Computed values

| compound | symmetry | case | theory | remark | result |
|---|---|---|---|---|---|
| V6Mo2Mn | C2/m | (001) surface, 18.9 Å film | DFT (LDA) | doubtful: it includes the strain energy of another functional's geometry | γ_surf 3.50 J/m^2 |
| MoCuAl4 | I4/mmm | Ge substituting for Al, 1 in 16 | hybrid DFT (HSE06) | - | near-Fermi-level density of states (DOS, window half-width ≈ 0.4 eV) 0.170 states/eV per atom |